1. uncovered (0001) face of ruthenium, C atom (in C6H7; bonded to 3 H and C) of reacted Pt(MeCp)Me3 (split into C2H6Pt (on Ru), C6H7 (on Ru) and CH3 (on Ru)), surface coverage 0.99 nm⁻²: r2SCAN ΔSCF on r2SCAN+rVV10 geometries (remark: its lab check passed, but had no case like this; other products may be lower) C 1s core-level binding energy (CLBE, Fermi-level reference, aligned to one measured peak) 284.47 eV
2. monoclinic (P21/c) HfO2, clamped to the polar phase's (001) plane at +2% biaxial strain, in its own lowest orientation: r2SCAN+rVV10 Q$_{Bader}$(Hf), mean 2.72 e, Q$_{Bader}$(O), mean -1.36 e
3. reaction [WO$_{2}$(C$_{6}$H$_{6}$O$_{7}$)(OH)]⁻(aq) ⇌ [WO$_{2}$(C$_{6}$H$_{5}$O$_{7}$)(OH)]²⁻(aq) + H⁺(aq), ligand, in any protonation state: citrate: PBE0-D3(BJ)/SMD//B3LYP-D4 with 12 explicit outer waters (remark: the same calculation in ωB97M-V/SMD missed its lab check; the method's mean absolute error on like measurements is 2.2 log units) pKa value at 25 °C 3.3
4. cubic carbon (Fd-3m), substitutional molybdenum, total magnetization (μB): 1 for q = +1, 2 for q = 0: DD-r2SCAN (remark: such values missed their lab check) luminescence band width at 0 K for capture of an electron by the defect with charge +1 0.25 eV, 0 K emission peak width (FWHM) for capture of a VBM hole by the 0 charge state 0.14 eV
5. bare Pt(111) following bromine adsorption, 15.0 × 10¹⁴ cm⁻² Br added, periodic surface cell, 0.80 nm² in area: r2SCAN+rVV10 (remark: a rebuilt layer, which a real surface needn't reach; r2SCAN+rVV10's magnetism here may be an artefact) Q$_{Bader}$ (mean) of added Br bound to 1 Pt -0.23 e, r(Br-Pt), average bond length for added Br atoms bonded to 1 Pt 2.443 Å
6. cleavage of the Si–N bond in the silicon nitride model cluster Si(NH$_{2}$)$_{3}$-NH$_{2}$ by aqueous HF$_{2}$⁻ in the presence of NH$_{4}$⁺, 3 extra explicit H2O, [preassociated etchant] = 1 M, associative mechanism: r2SCAN-D4/SMD//B3LYP-D4 (remark: this method missed its lab check) relative Gibbs energy of the post-reaction complex (25 °C, separated reactants as zero) -94.7 kJ mol⁻¹
7. monoclinic (P21/c) ZrO2 with Y on 6.25% of the cation sites and compensating vacancies on 1.56% of the O sites, clamped to the polar phase's (111) plane at +1% biaxial strain, in its own lowest orientation, one quasi-random Zr30Y2O63 cell: r2SCAN+rVV10 Y effective coordination number 6.8, average length of bonds to Y 2.262 Å, Zr effective coordination number 6.6, average length of bonds to Zr 2.131 Å, O effective coordination number 3.3, average length of bonds to O 2.133 Å
8. amorphous multicomponent oxide with In, Ga and Zn cations in a mole ratio of 1:2:1, hydroxyl's H at an O vacancy holding two H (charge +2): HSE06 on r2SCAN geometries (remark: such values missed their lab check, which had only other elements; a learned potential made the glass; some sites include a lasting rearrangement of the glass) mean abs(C_Q) for ²H over 4 sites 0.230 MHz, smallest absolute ²H quadrupole coupling constant C_Q among 4 sites 0.137 MHz, largest absolute ²H quadrupole coupling constant C_Q among 4 sites 0.307 MHz, spread (1 s.d.) in the absolute value of the nuclear quadrupole coupling constant C_Q of ²H among 4 sites 0.080 MHz
9. aqueous [Fe(C$_{2}$H$_{9}$N$_{2}$)(OH)(H$_{2}$O)$_{4}$]³⁺ ion, octahedral, sextet, ligand bound by 1 amine N, protonated at amine N; ligand, in any protonation state: ethylenediamine: ωB97M-V/SMD//B3LYP-D4 with 12 explicit outer waters net intrinsic atomic orbital charge of the outer-sphere water molecules 0.64 e
10. clean (111) facet of Cu, reaction Hf(NMe2)4 → Hf(NMe2)3* + NMe2* (Hf(NMe2)4 = tetrakis(dimethylamido)hafnium) at a full inhibitor layer of diethyl sulfide (bound by Et2S → C4H9S* + ½ H2; 2.7 per nm²), less one molecule per cell,, 1.48 nm² of surface per supercell: optB88-vdW//r2SCAN+rVV10 (remark: not checked against measurements; the inhibitors move aside, over an unknown barrier) energy of the adsorbed products relative to the separated reactants 0.01 eV
11. monoclinic IGZO (P2/m), substitutional nitrogen impurity at the oxygen site adjacent to a substitutional tin impurity at the gallium site, Ga and Zn ordered in rows, charge +1, spin 1/2, on the O site with 2 Ga and 2 Zn at a mean 2.03 Å, about C1 symmetry, nucleus: Zn with 4 O at 1.93 to 2.04 Å, 2.52 Å from the atom with the most spin: HSE06 local spin population from Voronoi analysis 0.017 electrons, atomic s spin population ρ$_{s}$ (PAW sphere) -0.004 electrons, PAW-sphere p spin population of the atom -0.003 electrons, atomic d spin population ρ$_{d}$ (PAW sphere) 0.018 electrons
12. Si$_{2}$N$_{2}$O film on the Si(001) substrate, N atom (bonded to 2 Si at 1.63 to 1.64 Å with an angle of 153°; 0.0 Å from the defect's centre; 4.5 Å into the amorphous Si2N2O from the interface) at an N dangling bond (backed by two Si) (charge -1; 4.5 Å into the amorphous Si2N2O from the interface) in a stack: r2SCAN ΔSCF on HSE06 geometries (remark: atoms' shifts narrowly missed their lab check; one small model of the interface) N 1s binding energy shift with respect to the same atom without the defect -3.27 eV
13. silicon, iridium in an interstitial position, charge 0, spin 1/2, about Cs symmetry, nucleus: Si with 4 Si at 2.35 to 2.37 Å, 3.8 Å from the atom with the most spin, mean of 2 alike: PBEsol on HSE06 geometries local spin population from Voronoi analysis 0.015 electrons
14. decomposition of surface-bound C$_{2}$H$_{2}$ to 2 surface-bound CH fragments on the Co(0001) facet: rev-vdW-DF2 (remark: not checked against measurements) Δ$_{r}$E for separately adsorbed species 0.46 eV
15. CsCl-type NiAl Σ5(210)[001] STGB decorated with B interstitials, solute coverage 2.73 atoms/nm²: r²SCAN minimum B–Ni separation 2.04 Å, minimum B–Al separation 2.18 Å, net atomic charge of the B solute from Bader analysis -1.28 e, expansion normal to the boundary relative to the clean boundary 0.11 Å
16. wurtzite AlN with 33.3% Sc on the cation sublattice, the Sc atoms filling neighboring basal planes in turn, relaxed lattice, Al$_{32}$Sc$_{16}$N$_{48}$ simulation cell: HSE06 (remark: this method missed its lab check) computed bandgap (counting any defect levels) 4.44 eV
17. gas-phase reaction CoCp2 + H2 → CoCpH + CpH: transition-state theory on ωB97M-V//PBE0-D3(BJ) (remark: not checked against measurements; a ground state's spin is unsure; the products need a change of spin; oxidative addition wasn't searched) common logarithm of the pseudo-unimolecular rate constant in s⁻¹ at 200 °C with the co-reactant at 100 Pa -12.5, common logarithm of the pseudo-unimolecular rate constant in s⁻¹ at 300 °C with the co-reactant at 100 Pa -9.6, common logarithm of the pseudo-unimolecular rate constant in s⁻¹ at 400 °C with the co-reactant at 100 Pa -7.5
18. W(110) with 3.5 Br/nm² on the terrace, etch step *WBr + *Br → WBr2(g) (the W is an adatom, and takes Br from the terrace), periodic surface cell, 1.13 nm² in area: rev-vdW-DF2//r2SCAN+rVV10 (remark: not checked against measurements; its electronic state is in doubt) reaction energy excluding product desorption -0.15 eV
19. gaseous In(OMe), name: methoxoindium: ωB97M-V//ωB97X-D3(BJ) (remark: not checked against measurements) vertical IP 8.78 eV, adiabatic ionization energy 8.25 eV
20. gas-phase dissociative electron attachment e⁻ + HfI(NMe2)2 → Hf(NMe2)2⁻ + I: ωB97M-V//ωB97X-D3(BJ) (remark: not checked against measurements; includes a large, rough spin-orbit shift) 0 K thermochemical limit for the reaction 3.68 eV
21. homogeneous gas-phase protolytic reaction between MoCl$_{5}$ and H$_{2}$O$_{2}$ producing Mo(OOH)Cl$_{4}$ and HCl: r2SCAN-D4//ωB97X-D3(BJ) (remark: the same calculation in ωB97M-V missed its lab check on transition metals' reaction enthalpies) H(products) − H(reactants) at 298 K -35.6 kJ mol⁻¹
22. adsorbed CO$_{2}$ on Al/Sc-terminated Al$_{3}$Sc(111): detailed balance with unit sticking on r2SCAN+rVV10//rev-vdW-DF2 (remark: the same calculation in rev-vdW-DF2 missed its lab check on binding energies) desorption rate constant at 200 °C, log10(k/s⁻¹) 2.9, desorption rate constant at 300 °C, log10(k/s⁻¹) 5.3, desorption rate constant at 400 °C, log10(k/s⁻¹) 7.0
23. thermal ALD of Mo on Mo(110) from MoF5, then CH3CH2I, then H2, doses: 10 Pa for 2 s then 100 Pa for 10 s then 100 Pa for 10 s, with 5 s purges: a mean-field microkinetic model on optB88-vdW//rev-vdW-DF2 (worse than guessing on published processes) (remark: this model missed its lab check; no growth of Mo; that may be false, as this functional puts deposition too far uphill; a gap in growth may be false, as a full layer can jam in the model) net areal density of Mo atoms added per cycle at 200 °C 0.00 atoms/nm²
24. tetragonal (P42/nmc) ZrO$_{2}$ co-doped with Gd on 6.25% and Ga on 6.25% of the cation sites, with compensating vacancies on 3.12% of the O sites, stress-free, Zr$_{28}$Gd$_{2}$Ga$_{2}$O$_{62}$ SQS supercell, one configuration: LDA (remark: not checked against measurements) smallest of the three pseudocubic lattice parameters 5.042 Å, length of the middle pseudocubic axis 5.077 Å, pseudocubic long-axis length 5.077 Å